First-principles data

HSE06 gives NaLuTe2 [R-3m] a calculated bandgap of 1.94 eV.
HSE (32% exact exchange) with Kumagai-Oba charge correction predicts that the Sn dopant in Al$_{28}$Ga$_{20}$N$_{48}$ has a depth of the (+/−) charge transition level of 0.387 eV, an effective correlation energy U_eff of -0.223 eV and a vertical ionization energy of the defect of 1.99 eV.
PBE predicts that VSb$_2$ [I4/mcm] has an E$_f$ of -0.06 eV/atom.
PBE gives Th3Ga4 [P-4m2] a magnetic moment of 0.00 μB/atom.
r2SCAN gives Mg$_2$Li$_3$SbTe$_2$ [I-4m2] a ρ$_{calc}$ of 3.49 g/cc, an energy relative to competing phases of 14 meV per atom and a cohesive energy of 2.87 eV/atom.
HSE06, with the vacuum from r2SCAN+rVV10 predicts that the (111) surface of HgWO4 [C2/c] has an ionization potential from the HSE06 hybrid functional of 8.21 eV and a HSE06 electron affinity of the most stable surface of 4.50 eV.
r2SCAN+rVV10 predicts that the Th$_2$KC$_2$Te$_2$ (1 1 2) surface [C2/m] has a surface energy γ of 0.66 J m-2.
r2SCAN predicts that Co$_2$CeGeSi [I4mm] has a mean atomic volume of 15.9 Å³/atom.
r2SCAN+rVV10 predicts that the half-Heusler SnPdHf (1 1 1) surface [F-43m] has a surface energy γ of 2.00 J m-2.
an optimally tuned hybrid with spin-orbit coupling gives MgPdF6 [R-3] a calculated bandgap of 6.57 eV.
PBEsol predicts that HfO2: monoclinic HfO2 with 2 N and 1 Si added, and 1 Hf and 1 O removed, structure c6c796 has an energy relative to the starting structure of -0.20 eV.
r2SCAN predicts that 400 °C-annealed ZnTe with a CdTe content of 10% and phosphorus doping of 10^17.05 cm⁻³ (growth conditions: 750 °C, anion share 0.4, 10^0 bar hydrogen) has a base-10 logarithm of the hole concentration per cm³ of 17.65, an acceptor ionization energy of 0.0452 eV and a chemical-potential supersaturation of -0.998 eV.